Computed values

(101) surface of α-cristobalite SiO2 with 4.9 Q³ silanols/nm², band of the O-H stretch of weakly hydrogen-bonded OH bonded to Si (one mode per cell) at the reacting site before the step O-HfCl3* + H2S → O-HfCl2(SH)* + HCl (earlier: HfCl4 binds at O-H and loses Cl as HCl), in-plane cell area of 1.6 nm² by rev-vdW-DF2 (remark: not checked against measurements) => infrared intensity (per cell, field normal to the surface) 120 km/mol